First-principles data

[HSE] HfSi₅N₈ [C2/m, no. 12]: calculated minimum direct energy gap = 3.68 eV, calculated band gap with SOC = 3.48 eV, ρ = 4.61 g/cm³, energy above the convex hull of competing phases = 63 meV atom⁻¹
[HSE] nickel stannate (NiSnO₃) [R3c, no. 161]: calculated minimum direct energy gap = 3.11 eV, ρ = 6.83 g/cm³, energy above the convex hull of competing phases = 19 meV atom⁻¹